Q: What does r2SCAN give for GaZnPdMg2 (P21/m)?
A: The 4d orbital population per Pd atom (occupied states) is 9.5, the occupied Pd 4d band centre relative to E_F is -3.53 eV, the 3d orbital population per Zn atom (occupied states) is 10, the occupied Zn 3d band centre relative to E_F is -7.67 eV, the 4s orbital population per Ga atom (occupied states) is 1.4 and the occupied Ga 4s band centre relative to E_F is -6.53 eV.

Q: What does r2SCAN give for In3Ag5 (C2/c)?
A: The resistivity × MFP, worst axis is 15.1 ×10⁻¹⁶ Ω m².

Task: estimate the r2SCAN+rVV10 shifted to the HSE06 gap result for lanthanum fluoride selenide (P63/mmc).
Answer: refractive index at 589 nm (E ⊥ c) 2.28 and refractive index along the c axis at 589 nm 2.42

Q: What does r2SCAN give for AuAgMg3 (Pm-3m)?
A: The reflectivity at 450 nm is 81 %, the reflectivity at 550 nm is 87 %, the reflectivity at 633 nm is 87 % and the reflectivity at 650 nm is 87 %.

Q: What does r2SCAN give for ZnAuTiMg (F-43m)?
A: The interband ε_2 at 0.5 eV is 17, the interband ε_2 at 0.75 eV is 43, the interband ε_2 at 1 eV is 42, the interband ε_2 at 1.25 eV is 25, the interband ε_2 at 1.5 eV is 19 and the interband ε_2 at 2 eV is 15.

Q: What does r2SCAN give for WTi8Sb2 (Immm)?
A: The 3d orbital population per Ti atom (occupied states) is 3.0, the occupied Ti 3d band centre relative to E_F is -1.44 eV, the 5d orbital population per W atom (occupied states) is 5.2, the occupied W 5d band centre relative to E_F is -2.08 eV, the 5s orbital population per Sb atom (occupied states) is 1.5 and the occupied Sb 5s band centre relative to E_F is -10.74 eV.

Task: estimate the r2SCAN result for RhSc2Ge2 (P4/mbm).
Answer: interband ε_2 at 3 eV 12 and interband ε_2 at 5 eV 9.8

Q: What does r2SCAN+rVV10 give for AlCuI2Cl2 (C2)?
A: The average Cu Bader charge is 0.51 e, the average Al Bader charge is 2.33 e, the average I Bader charge is -0.62 e and the average Cl Bader charge is -0.80 e.